Relaxed structures from a DFT study of Re on Sn's site in Zn2SnO4 (P4122)

They can include metastable forms and reference structures, such as a clean host or a free molecule. Learned potentials proposed many of the starting structures, and made any amorphous part.

A periodic cell (O64ReSn15Zn32, charge -1, net moment 4 μB), relaxed in DD-RSH-CAM:
112
Lattice="6.133 6.133 -8.6148 6.133 -6.133 -8.6148 -6.133 6.133 -8.6148" pbc="T T T"
Zn 4.735 6.132 -23.694
O 4.541 3.2 -21.641
O 4.554 6.042 -21.591
Zn 6.135 4.737 -21.54
O 7.725 3.202 -21.435
Zn 4.584 7.681 -20.464
O 2.931 4.539 -19.489
Sn 7.581 3.067 -19.384
O 6.221 4.554 -19.434
O 2.93 1.585 -19.255
O 6.221 1.577 -19.331
O 9.063 1.593 -19.282
O 2.929 7.726 -19.284
Zn 4.581 4.584 -18.308
O 1.615 0.113 -17.28
O 7.708 0.09 -17.283
O 1.605 2.927 -17.336
O 7.725 2.93 -17.335
O 1.579 6.223 -17.282
O 1.594 9.07 -17.336
O 4.516 0.113 -17.185
O 10.69 0.09 -17.182
Zn 0.01 1.392 -17.228
Zn 6.122 1.392 -17.237
Sn 9.2 1.449 -17.232
Re 3.066 1.481 -17.232
O 4.552 6.224 -17.182
Sn 3.065 7.586 -17.233
O 4.527 2.927 -17.129
Zn 1.55 4.584 -16.157
O 3.202 1.585 -15.21
O 9.334 1.592 -15.182
O 3.203 7.726 -15.182
Zn 4.721 -0.002 -15.085
O -0.089 1.577 -15.134
O 6.037 1.574 -15.136
Sn -1.45 3.066 -15.082
Sn 4.682 3.066 -15.078
Zn -1.397 6.133 -15.078
Zn 4.734 6.132 -15.079
O -0.089 7.71 -15.129
Sn -1.446 9.2 -15.078
O 3.205 -1.591 -14.973
O 9.336 -1.593 -14.974
O 3.201 4.539 -14.975
O -0.09 4.554 -15.03
O 6.042 4.553 -15.031
O -0.086 10.69 -15.033
Zn 1.551 1.546 -14.012
Zn 7.676 1.546 -14.005
Zn 1.549 7.681 -14.002
O 4.543 -2.931 -13.026
O 4.552 -0.089 -12.976
O -1.593 3.202 -13.031
O 4.537 3.197 -13.03
O -1.581 6.044 -12.972
O 4.553 6.041 -12.973
Sn 3.067 -1.45 -12.922
Sn 9.199 -1.453 -12.924
Zn 6.132 -1.393 -12.927
O 1.58 -0.089 -12.878
O 7.711 -0.092 -12.877
Zn -0.002 4.737 -12.924
Sn 3.065 4.679 -12.925
Zn 6.133 4.739 -12.923
O 1.578 6.042 -12.874
O 7.728 -2.936 -12.82
O 1.59 3.2 -12.824
O 7.722 3.202 -12.824
Zn 4.582 1.546 -11.845
Zn -1.552 7.679 -11.838
O 2.93 -1.592 -10.873
O -3.206 4.542 -10.877
O 2.929 4.54 -10.875
Sn 7.582 -3.066 -10.773
O 6.223 -1.58 -10.82
Zn 1.396 0 -10.772
Zn 7.531 -0.001 -10.771
Sn 1.446 3.068 -10.773
Sn 7.58 3.065 -10.772
O 0.084 4.557 -10.817
O 6.225 4.558 -10.818
Zn 1.397 6.132 -10.771
O 6.228 -4.559 -10.714
O 0.088 1.578 -10.721
O 2.927 1.593 -10.668
O 6.222 1.577 -10.721
Zn 4.584 -1.548 -9.693
Zn -1.56 4.598 -9.69
Zn 4.584 4.584 -9.694
O 1.578 0.09 -8.668
O 1.591 2.931 -8.722
O 4.554 0.09 -8.567
Zn -0.001 1.396 -8.618
Sn 3.066 1.45 -8.618
Zn 6.133 1.396 -8.618
O 4.541 -3.202 -8.516
O -1.595 2.936 -8.513
O 4.541 2.93 -8.514
Zn 1.548 -1.548 -7.543
Zn -4.575 4.598 -7.544
Zn 1.549 4.584 -7.541
O 3.204 1.593 -6.568
O -0.09 1.577 -6.514
Sn -1.447 3.067 -6.462
O 3.203 -1.592 -6.362
O -0.092 4.558 -6.418
Zn 1.55 1.546 -5.39
Sn 3.065 -1.451 -4.313
O 1.579 -0.089 -4.26
Zn -1.545 1.546 -3.23
Zn 1.411 -0.001 -2.15
